Calculated properties

- Cd₄SnTe₅ in Imm2: r2SCAN hole mass (harmonic mean over directions) 2.620 m_e